Compound  System  Theory  Remark  Binding energy (positive if they attract) (Sr_Hf(-2) + F_i(-1) → Sr_Hf–F_i(-3)) [eV]
m-HfO2  interstitial F neighboring a Sr substitutional on Hf  DFT (r2SCAN)  Sr_Hf–F_i can rearrange into a lower defect; F_i can rearrange into a lower defect  0.39